DFT results

Formula & Space group & Theory & Resistivity at 300 K [μΩ cm] \\
\hline
LaCu$_{2}$P$_{2}$ & I4/mmm, tetragonal & DFT (PBEsol) & 30 \\